| crystal | symmetry | theory | volume [Å³ per atom] |
|---|---|---|---|
| Mg4Zn4S7Se | P3m1 | r2SCAN meta-GGA | 21.4 |